DFT results

formula  method  remark  result
non-crystalline Co78Fe11Zr11 (at.%)  r2SCAN  a learned potential made the glass  density 8.419 g/cm³; mean coordination 12.6; mean bond length 2.594 Å; formation energy 0.00272 eV/atom
Fe56Si16B12P16 glass (at.%)  r2SCAN  a learned potential made the glass  density 6.284 g/cm³; mean coordination 10.8; mean bond length 2.452 Å; formation energy -0.0653 eV/atom
amorphous Si62Y22Sc16 oxide  a learned potential  -  density 3.119 g/cm³; number density 72.18 atoms/nm³; mean coordination of the cations 4.807
(SiO2)0.588(MgO)0.342(Al2O3)0.07 glass  r2SCAN+rVV10  a learned potential made the glass  density 2.663 g/cm³; Young's modulus 87.2 GPa; mean coordination of the cations 4.31; mean bond length 1.797 Å; formation energy -3.00 eV/atom
HfO2–Ta2O5 glass (86.4 mol% HfO2, 13.6 mol% Ta2O5)  r2SCAN+rVV10  a learned potential made the glass  density 9.107 g/cm³; Young's modulus 147 GPa; mean coordination of the cations 6.36; mean bond length 2.085 Å; formation energy -3.54 eV/atom
(Al2O3)0.6(BaO)0.24(HfO2)0.16 glass  r2SCAN+rVV10  a learned potential made the glass  density 4.241 g/cm³; Young's modulus 103 GPa; mean coordination of the cations 5.03; mean bond length 2.078 Å; formation energy -3.30 eV/atom
amorphous Fe64B28W8  r2SCAN  a learned potential made the glass  density 8.594 g/cm³; mean coordination 11.9; mean bond length 2.441 Å; formation energy 0.0331 eV/atom
TiO2–ZrO2 glass (50 mol% TiO2, 50 mol% ZrO2)  r2SCAN+rVV10  a learned potential made the glass  density 4.792 g/cm³; Young's modulus 132 GPa; mean coordination of the cations 6.14; mean bond length 2.046 Å; formation energy -3.48 eV/atom